PBEsol gives Ga3Al3P2As2Sb2 [Pc] (superlattice, 2/2 stacking) an average distance from Al to its 4 nearest neighbors of 2.498 Å and an average distance from Ga to its 4 nearest neighbors of 2.489 Å.
PBE gives InAlGaN3 [Pmm2] (1 + 1 superlattice) an average distance from Al to its 4 nearest neighbors of 1.920 Å.